Calculated properties

Formula & Symmetry & System & Theory & Remark & Result & measured \\
\hline
gallium arsenate & #62 & - & r²SCAN+rVV10 & - & ΔH$_{f}$ -1.70 eV atom⁻¹ & GaAsO4 (P3121): formation enthalpy -240.6 kcal/mol (298 K) \\
Fe$_{2}$GaB$_{2}$ & #63 & (010) surface plane & DFT-r2SCAN & - & surface energy γ 0.88 J/m^2 & - \\
Na$_{3}$GaO$_{3}$ & #14 & (100) surface plane & DFT-r2SCAN & - & VBM depth below vacuum 3.54 eV & - \\
strontium sulfate & #141 & - & DFT-HSE06 & - & magnetic moment per atom 0.00 Bohr magnetons per atom & - \\
K$_{2}$ZnZrSe$_{3}$S & #6 & elements: metals & r²SCAN+rVV10 & - & energy cost of the most favourable interchange of two atoms of different species 1.75 eV & - \\
NiPdGe & #194 & - & DFT-PBEsol & - & magnetic moment per atom 0.00 Bohr magnetons per atom & - \\
ordered SrHf$_{0.25}$Ti$_{0.75}$O$_{3}$ & #88 & - & DFT-HSE06 & - & theoretical E$_{gap}$ 3.81 eV & - \\
YPd$_{5}$Si & #123 & - & DFT-r2SCAN & - & volumetric mass density 9.44 g/cm^3; signed distance to the hull of all other phases (positive above) -5 meV/atom; cohesion energy 5.02 eV atom⁻¹; DOS at the Fermi level 0.14 per eV per atom & - \\
Gd12Mg3Al10Si6O48 & R-3 & - & DFT-HSE06 & - & theoretical E$_{gap}$ 5.46 eV & - \\
ordered In$_{0.25}$Al$_{0.75}$N & #215 & (221) surface plane & DFT-r2SCAN & may be polar & surface energy γ 2.70 J/m^2 & - \\
SrHf$_{12}$S$_{8}$ & #10 & - & r²SCAN, harmonic & - & r2SCAN frequency of the lowest optical mode at Γ (negative values denote imaginary frequencies) 37 1/cm; ω$_{max}$(Γ) (r2SCAN, no LO-TO splitting) 365 1/cm; lowest r2SCAN phonon frequency at zone-boundary points q = G/2 (negative if imaginary) 16 1/cm; r²SCAN minimum phonon frequency (negative if imaginary, otherwise set to 0) 0 1/cm; highest frequency in the r²SCAN phonon dispersion 366 1/cm; first moment of the normalized r2SCAN phonon density of states 183 1/cm & - \\
Y$_{4}$SiTe$_{4}$ & #87 & face: (0 0 1) & DFT-r2SCAN & - & {001} Wulff area fraction 19 % & - \\